Simulation summary

Fe21Ge4BAs3 [No. 164], (0001) face, slab: large
functional: r2SCAN
r²SCAN adsorption energy of H: -0.88 eV
r²SCAN adsorption energy of S: -1.95 eV
r²SCAN adsorption energy difference ΔE_H* − ΔE_S*: 1.07 eV